Simulation summary

tetragonal (P42/nmc) ZrO2 with Ge on 6.25% of the cation sites (clamped to the polar phase's (111) plane at +3% biaxial strain, in its own lowest orientation, one quasi-random Zr30Ge2O64 cell) was studied in r²SCAN+rVV10 (remark: the tetragonal cell is distorted, and is tetragonal only on average), where its effective coordination number of germanium equals 4.0, its average first-shell bond length of Ge equals 1.798 Å, its effective coordination number of zirconium equals 6.3, its average first-shell bond length of Zr equals 2.140 Å, its effective coordination number of oxygen equals 2.9 and its average first-shell bond length of O equals 2.103 Å. Within r²SCAN+rVV10, monoclinic (P21/c) Hf0.5Zr0.5O2 with Ge on 6.25% of the cation sites (clamped to the polar phase's (001) plane at +2% biaxial strain, in its own lowest orientation, one quasi-random Hf15Zr15Ge2O64 cell) is found to have an effective coordination number of germanium of 5.5, an average first-shell bond length of Ge of 1.919 Å, an effective coordination number of hafnium of 6.5, an average first-shell bond length of Hf of 2.122 Å, an effective coordination number of zirconium of 6.5 and an average first-shell bond length of Zr of 2.130 Å. a superlattice of alternating rutile TiO2 and GeO2 layers in the (101) orientation (P21/c phase, 1/1 cation-layer periodicity, no external stress) was studied in r²SCAN+rVV10 (remark: not checked against measurements), where its Ge effective coordination number equals 6, its maximum Ge displacement from the ideal position equals 0.00 Å and its maximum O displacement from the ideal position equals 0.06 Å.